Computed values

We ran r²SCAN on hexagonal Al₂HfN₃ (space group P6₃/mmc) and found that its ρ_calc is 6.83 g cm⁻³, its E_hull (compound itself excluded from the hull) is 235 meV/atom and its cohesive energy (E_coh) is 6.14 eV per atom.